First-principles data

formula & case & theory & remark & result \\
\hline
free pair of neutral nitrogen and phosphorus atoms & lowest state found, referenced to the free atoms & scalar-relativistic CCSD(T) & not checked against measurements & interaction energy at a separation of 0.35 Å 753.1 eV; interaction energy at a separation of 0.4 Å 532.7 eV; interaction energy at a separation of 0.45 Å 387.4 eV; interaction energy at a separation of 0.5 Å 289.4 eV; interaction energy at a separation of 0.6 Å 173.7 eV; interaction energy at a separation of 0.7 Å 111.5 eV \\
AlN (10$\bar{1}$0) surface, NH$_{2}$:Al = 1:1 and H:N = 1:1 in the top layer, NH$_{2}$ on Al and H on N & reaction N-H* + HfCl4 → N-HfCl3* + HCl (first ligand exchange), 0.93 nm² supercell & ωB97M-V//r²SCAN+rVV10 & not checked against measurements & adsorption energy of the reactant before it reacts (negative values mean binding) -2.40 eV; overall reaction energy at the best site found, separated reactants to separated products -0.68 eV \\
clean α-MoO$_{3}$(010) & ligand transfer O* + Htfac → O-H* + tfac* (tfac = trifluoroacetylacetonate), which hands tfac to a top Mo atom (originally bonded to 6 O), 1.29 nm² supercell & r²SCAN+rVV10 & not checked against measurements; a lower path may exist; the slab may be too thin & activation energy from the adsorbed state 1.37 eV; apparent activation barrier relative to the separated reactants 0.95 eV; backward reaction barrier 0.82 eV; largest cumulative energy rise between any state and a later one on the reaction pathway 1.37 eV \\
NH adsorbed on Al-terminated Al3Ti(110) & - & optB88-vdW//rev-vdW-DF2 & the same calculation in rev-vdW-DF2 missed its lab check & E$_{f}$ (vs. NH$_{3}$(g), H$_{2}$(g)) -1.20 eV \\
amorphous 1:1:4 indium-gallium-zinc oxide & O atom (bonded to 4 Zn; 3.22 Å from the defect) at interstitial H (charge -1; as H on metal; nearest metals Ga at 1.6 Å, Zn at 2.6 Å, Zn at 2.9 Å, Zn at 3.0 Å and Zn at 3.0 Å) & LAK on r²SCAN geometries & such values missed their lab check; a learned potential made the glass; usually not the lowest form at this charge; the sign means little, as η is near 1 & C_Q(¹⁷O) -2.34 MHz \\
MoO$_{2}$Cl$_{2}$* dissociation to MoO$_{2}$Cl* + Cl* on H/Mo(321) with 10.8 H atoms/nm² & supercell area of 1.11 nm² & RPBE//rev-vdW-DF2 & the layer rearranges into a higher form than its reference, and a lower one may exist; the top lies below the separated reactants or products & TS energy vs. gas-phase reactant -2.15 eV \\
amorphous SiO2 & one Cl2 molecule, at one cell's lowest site, centred 3.34 Å from the nearest atom of the undisturbed glass, closest contact Cl to O 2.79 Å & r²SCAN on r²SCAN+rVV10 geometries & not checked against measurements; a learned potential made the glass & solution energy (relative to the free gas, negative if bound) -0.24 eV \\
the gas-phase dissociative ionization e⁻ + W(OH)2 → W(OH)⁺ + OH + 2 e⁻ & - & r²SCAN-D4//ωB97X-D3(BJ) & not checked against measurements; a ground state's spin is unsure & thermodynamic threshold energy at 0 K 12.35 eV \\
clean (110) facet of W & reaction AlMe3 → AlMe2* + Me* (AlMe3 = trimethylaluminium) at a full inhibitor layer of butanethiol (bound by BuSH → C4H9* + S* + ½ H2; 2.7 per nm²), surface cell area 1.48 nm² & optB88-vdW//r²SCAN+rVV10 & not checked against measurements; the inhibitors move aside, over an unknown barrier; the top may be a constrained point on the way into the layer & ΔE$_{TS}$ (vs. separated reactants) -0.21 eV \\
In(NMe2)3 adsorbed on hydroxylated wurtzite ZnO(10-10), with 3.0 terminal OH, 3.0 bridging OH and 3.0 H2O per nm² & molecularly adsorbed at 0.75 per nm² & rev-vdW-DF2//r²SCAN+rVV10 & not checked against measurements; counts from the monomer, though the vapour can be largely dimers; at best metastable, as a reacted form is lower in r2SCAN+rVV10; a bond of the surface opens & adsorbate binding energy E$_{b}$ (more negative = stronger binding) -1.55 eV \\
iron-doped tetragonal Hf$_{0.5}$Zr$_{0.5}$O$_{2}$ (space group P42/nmc) with Fe on 18.8% of its cation sites and compensating vacancies on 4.69% of its O sites & zero stress, one Hf$_{13}$Zr$_{13}$Fe$_{6}$O$_{61}$ special quasirandom structure (SQS) & HSE06 & not checked against measurements; the tetragonal cell is distorted, and is tetragonal only on average & computed VBM–CBM gap (counting any defect levels) 3.6 eV \\
the reaction CH3CH(CH2)OH* → CH3C(CH2)OH* + H* on Ru(0001) & - & RPBE//rev-vdW-DF2 & - & E$_{a}$ from the adsorbed reactant 0.59 eV \\
gas-phase dissociative electron attachment e⁻ + SiCl2(NMe2) → SiCl(NMe2) + Cl⁻ & - & ωB97M-V//ωB97X-D3(BJ) & not checked against measurements & thermodynamic threshold energy at 0 K -1.01 eV \\
CH$_{3}$CHCH(ads) → CH$_{3}$CCH(ads) + H(ads) on Al-terminated θ-phase CuAl$_{2}$(001) & - & rev-vdW-DF2 & - & length of the breaking C-H bond in the transition state 1.76 Å; ν‡ (magnitude of the imaginary frequency, fixed slab) 635 cm⁻¹; net Bader charge on the adsorbate in the activated complex -2.24 e; ΔE$_{ZPE}$‡ for the forward reaction -0.16 eV \\
solid Zn(C5H14N2)Cl2 (C5H14N2 has SMILES CN(C)CCCN) & molecular crystal, space group P21/c, 8 formula units per primitive cell & rev-vdW-DF2 & - & volumetric mass density 1.652 g/cm^3; lattice parameter (unique axis) 11.689 Å \\
reaction RhHCl(g) + e⁻ → RhCl⁻(g) + H(g) & - & CCSD(T)//ωB97X-D3(BJ) & not checked against measurements & thermodynamic threshold energy at 0 K 1.02 eV \\
low-density amorphous InGaZnO$_{4}$ (5.53 g/cm³) & In atom (neighbours O at 2.07, 2.07, 2.08 and 2.10 Å; nearest metal Zn at 3.09 Å; 2.3 Å from the defect) at an O vacancy holding one H (charge 0; as H on metal; the missing O was bonded to 3 In and 1 Ga; nearest metals In at 1.9 Å, Zn at 2.1 Å, In at 2.3 Å, Ga at 3.0 Å and Ga at 3.5 Å) & r2SCAN & a learned potential made the glass; this form is never the stable one in HSE06 & integrated s spin density within the atom's PAW sphere 0.016 electrons; p-orbital spin population in the atom's PAW sphere 0.004 electrons; atomic d spin population ρ$_{d}$ within the PAW radius 0.002 electrons \\
isolated Rh atom on a suspended pristine 1T-ZrS$_{2}$ monolayer & - & HSE06+rVV10 on r²SCAN+rVV10 geometries & not checked against measurements; may not be converged & activation energy for penetration of the sheet from the site where it lands 2.56 eV \\
amorphous In-Ga-Zn oxide (In:Ga:Zn = 10:1:1) & O atom (bonded to 4 In; 3.61 Å from the defect) at an O vacancy holding one H (charge -1; as H on metal; the missing O was bonded to 4 In; nearest metals In at 1.7 Å, In at 1.9 Å, In at 2.2 Å, In at 3.1 Å and In at 3.7 Å) & HSE06 on r²SCAN geometries & such values missed their lab check; a learned potential made the glass; it may ionize in a larger cell; metals trap two of the electrons, and in HSE06 such forms are almost never as stable as charge +1 & C_Q(¹⁷O) -0.87 MHz \\
the gas-phase dissociative electron attachment e⁻ + GaMe(OSiH3) → GaMe + SiH3O⁻ & - & PBE0-D3(BJ)//ωB97X-D3(BJ) & not checked against measurements & thermodynamic threshold energy at 0 K 0.04 eV \\
Cu in place of one Si atom 2.7 Å below the Si-terminated IrSi(011) surface & axes b < a < c & RPBE on rescaled rev-vdW-DF2 geometries & the same calculation in rev-vdW-DF2 missed its lab check on pure metals & substitution energy E$_{sub}$ (Cu on the Si site, elemental solid reference states) 2.65 eV; segregation energy ΔE$_{seg}$ referenced to a like site 4.5 Å beneath the surface (negative values favour this site) 0.09 eV \\
perovskite SrHfO3 with 1 Al for Hf and 1 Ta for Hf in 8 formula units & lowest arrangement found, stress-free, space group P-1, pseudocubic axes a ≤ b ≤ c, single domain at 0 K and fixed strain & r²SCAN+rVV10 with PBEsol's Born charges and ε∞ & this method missed its lab check & minimum principal static relative permittivity 26.2; intermediate principal static dielectric constant 28.2; static dielectric constant κ along the highest-permittivity principal axis 45.1 \\
reaction In(CH$_{3}$)$_{3}$(g) + Si$_{2}$H$_{6}$(g) → In(SiH$_{3}$)(CH$_{3}$)$_{2}$(g) + SiH$_{3}$CH$_{3}$(g) & - & PBE0-D3(BJ) on a saddle from the learned potential OrbMol-v2 & not checked against measurements; DFT didn't confirm this saddle & saddle-point electronic energy on the singlet PES relative to the reactant asymptote 124.1 kJ mol⁻¹ \\
gas-phase reaction HfCp2Cl2 + cyclo[NHSiH2NHSiH2] → Hf(cyclo[NSiH2NHSiH2])Cp2Cl + HCl & second reactant: a molecular model of a silazane ring of two Si; surface modeled: silicon nitride & PW6B95-D3(BJ)//ωB97X-D3(BJ) & not checked against measurements; the saddle lies below the separated products; a structure keeps a stray imaginary mode & ΔH‡(298 K) relative to separated reactants on the singlet surface 26.8 kJ mol⁻¹ \\